Calculated properties

With r²SCAN, we obtain for Mg3Y2Co2 (C2/m) ((010) plane strained biaxially by +3%) a longest distance from Y to its first shell of neighbours of 3.818 Å and a strain normal to the (010) plane of -3.435 %.